r2SCAN run on ScHf2Fe9 [R-3m] finished: magnetisation = 1.26 T, spin polarisation at Fermi level = -28 %
r2SCAN run on KLiReF6 [P-31c] finished: magnetisation = 0.25 T
r2SCAN+U run on Tl2CeInCl6 [P2_1/c] finished: magnetisation = 0.035 T
r2SCAN run on TiTa3Nb4 [P4/mmm] finished: magnetisation = 0.10 T, spin polarisation at Fermi level = -4 %
r2SCAN run on Eu5Zr3S12 [P-62m] finished: magnetisation = 0.83 T, spin polarisation at Fermi level = 100 %
r2SCAN run on MnCo2Ni5 [Fmm2] finished: magnetisation = 1.47 T, spin polarisation at Fermi level = -62 %
r2SCAN run on Zr2PdAl3 [R-3m] finished: magnetisation = 0.20 T, spin polarisation at Fermi level = -8 %
r2SCAN run on G-phase Ti6Co7Al16 finished: magnetisation = 0.11 T, spin polarisation at Fermi level = -51 %